Task: estimate the r²SCAN result for La3Au2Al7 intermetallic (R-3m, #166).
Answer: plasma frequency 3.64 eV, rms Fermi velocity 4.89 ×10⁵ m/s, resistivity times mean free path 20.5 ×10⁻¹⁶ Ω m², lowest plasma frequency 3.07 eV, highest plasma frequency 3.90 eV and resistivity times mean free path along best axis 17.8 ×10⁻¹⁶ Ω m²

Task: estimate the r²SCAN result for PdAgAu (C2).
Answer: resistivity times mean free path along worst axis 13.1 ×10⁻¹⁶ Ω m²

Task: estimate the r²SCAN result for zirconium ruthenium tin silicide (Zr2Ru5SnSi2) (P4/mbm, #127).
Answer: electrons per atom (filled shells, Zr 4d) 2.8, band centre from the Fermi level (filled shells, Zr 4d) -2.73 eV, electrons per atom (filled shells, Ru 4d) 7.5, band centre from the Fermi level (filled shells, Ru 4d) -2.75 eV, electrons per atom (filled shells, Sn 5s) 1.2 and band centre from the Fermi level (filled shells, Sn 5s) -8.56 eV

Task: estimate the r²SCAN result for V3Cr2 (I4/mmm).
Answer: plasma frequency 6.17 eV, rms Fermi velocity 4.41 ×10⁵ m/s, resistivity times mean free path 6.00 ×10⁻¹⁶ Ω m², lowest plasma frequency 5.16 eV, highest plasma frequency 6.61 eV and resistivity times mean free path along best axis 5.24 ×10⁻¹⁶ Ω m²

Q: What does r²SCAN give for Pd2Pt2Au3 intermetallic (C2/m, #12)?
A: The mean interband ε2 from 800 to 2500 nm is 65.

Q: What does r²SCAN give for Pt13Ag3 (Amm2)?
A: The states at the Fermi level per eV per atom of its element (Pt 5d) is 1.43 and the states at the Fermi level per eV per atom of its element (Ag 4d) is 0.16.

Q: What does r2SCAN+rVV10 give for francium yttrium sulfide (FrYS2) (P63/mmc, #194)?
A: The energy above hull is 0.0 meV/atom, the density is 5.31 g/cm³ and the formation energy with spin-orbit coupling is -2.133 eV/atom.

Task: estimate the r2SCAN+rVV10 result for BaYCuSe3 (Cmcm).
Answer: electron mass (along a) 0.34 m_e, electron mass (along b) 0.83 m_e and electron mass (along c) 0.92 m_e

Q: What does HSE give for RbLaSiTe4 (P21/m, #11)?
A: The calculated band gap is 1.61 eV.

Task: estimate the r²SCAN result for Mn2Al (Cmcm).
Answer: magnetisation 0.11 T and spin polarisation at Fermi level 29 %

Task: estimate the r2SCAN shifted to the HSE06 gap result for K2Ru(OH)6 (P-1, #2).
Answer: calculated onset above band gap 0.16 eV, onset of direct absorption at 10 per μm 4.92 eV, direct absorption at 589 nm 0.00 per μm and efficiency of an ideal solar cell 0.5 μm thick by direct absorption 8.3 %

Task: estimate the r²SCAN result for Hf3NiPt2Zn3 (P-62m).
Answer: elastic constant (C11) 223 GPa, elastic constant (C12) 131 GPa, elastic constant (C13) 148 GPa, elastic constant (C33) 175 GPa and elastic constant (C44) 82.0 GPa

Task: estimate the r2SCAN+U+rVV10 result for titanous chloride (C2/m, #12).
Answer: elastic constant (C11) 51.9 GPa, elastic constant (C12) 16.4 GPa, elastic constant (C13) 2.1 GPa, elastic constant (C22) 46.9 GPa, elastic constant (C23) 4.2 GPa and elastic constant (C33) 24.6 GPa

Q: What does r2SCAN shifted to the HSE06 gap give for potassium scandium chromium oxide (KScCr2O8) (P-3m1, #164)?
A: The refractive index at long wavelengths is 1.98, the electronic permittivity is 3.91, the refractive index at 589 nm is 2.07, the birefringence at long wavelengths is 0.021, the birefringence at 589 nm is 0.013 and the Abbe number is 15.

Task: estimate the r2SCAN+U+rVV10 result for thallium manganese chloride (Tl2MnCl6) (Fm-3m, #225).
Answer: mean Bader basin volume (Tl) 28.4 Å³, mean Bader basin volume (Mn) 8.2 Å³ and mean Bader basin volume (Cl) 26.3 Å³

Task: estimate the r2SCAN+rVV10 result for sodium manganese vanadium telluride (Na2Mn2VTe6) (C2/m, #12).
Answer: magnetic moment 0.82 μB/atom

Task: estimate the r²SCAN result for copper iron selenide (CuFe2Se4) (Fd-3m, #227).
Answer: volume 19.6 Å³/atom

Q: What does r²SCAN give for Na2PaUS6 (P21/c)?
A: The energy above hull is 52 meV/atom, the cohesive energy is 4.79 eV/atom, the density is 4.80 g/cm³ and the formation energy with spin-orbit coupling is -1.634 eV/atom.

Task: estimate the r2SCAN+rVV10 result for Ba5In4Bi5 intermetallic (P4nc, #104).
Answer: mean Bader basin volume (Ba) 30.4 Å³, mean Bader basin volume (In) 29.5 Å³ and mean Bader basin volume (Bi) 47.8 Å³

Task: estimate the r²SCAN result for TaPt8Al2 intermetallic (C2/m, #12).
Answer: quadrupole coupling size (Al) 4.05 MHz and highest NQR line (Al) 1.07 MHz

Q: What does r²SCAN give for strontium gold scandium selenide (SrAuScSe3) (Pnma, #62)?
A: The mean Bader basin volume (Sr) is 19.0 Å³, the mean Bader basin volume (Au) is 21.9 Å³, the mean Bader basin volume (Sc) is 10.9 Å³ and the mean Bader basin volume (Se) is 31.0 Å³.

Q: What does r²SCAN give for ScNi4Ag intermetallic (F-43m, #216)?
A: The elastic constant (C11) is 261 GPa, the elastic constant (C12) is 119 GPa and the elastic constant (C44) is 89.9 GPa.

Q: What does r²SCAN give for strontium rhodium boride (SrRh2B2) (I4/mmm, #139)?
A: The permittivity at 633 nm (ε1) is 4.4 and the permittivity at 633 nm (ε2) is 12.

Q: What does r²SCAN give for Ba5Au2Sn intermetallic (I4/mcm, #140)?
A: The formation energy is -0.67 eV/atom.

Task: estimate the r²SCAN result for silver copper fluoride (AgCu5F12) (P-1, #2).
Answer: nearest neighbours (Cu–F) 1.88 Å and nearest neighbours (Ag–F) 2.07 Å

Q: What does r²SCAN give for Rh3PdGa2 intermetallic (Pmc21, #26)?
A: The mean Bader charge (Rh) is -0.35 e, the mean Bader charge (Pd) is -0.29 e and the mean Bader charge (Ga) is 0.67 e.

Q: What does r2SCAN+rVV10 give for CaLa2CoBi intermetallic (P4/mmm, #123)?
A: The bulk modulus is 51 GPa.

Task: estimate the r²SCAN result for Ag4ZnIn2 (C2/m).
Answer: interband ε2 (3 eV) 8.3 and interband ε2 (5 eV) 2.6

Task: estimate the r²SCAN result for Zr2PS (R3m, #160).
Answer: width of hyperbolic range 0.00 eV and mean interband ε2 from 800 to 2500 nm 33

Q: What does r2SCAN+U give for vanadium molybdenum oxide (VMoO2) (Pc, #7)?
A: The electron density of states mass is 1.2 m_e, the effective density of conduction states at 300 K is 3.3e+19 per cm³, the distance to the next conduction band of its spin is 0.74 eV, the hole mass is 0.73 m_e, the hole density of states mass is 2.6 m_e and the effective density of valence states at 300 K is 1.1e+20 per cm³.

Task: estimate the r²SCAN result for NiRhGa2 intermetallic (P4/mmm, #123).
Answer: reflectance (450 nm) 52 %, reflectance (550 nm) 48 %, reflectance (633 nm) 49 % and reflectance (650 nm) 49 %

Q: What does r²SCAN give for K3BeH5 (I4/mcm)?
A: The hole mass (in the ab plane) is 2.2 m_e and the hole mass (along c) is 1.2 m_e.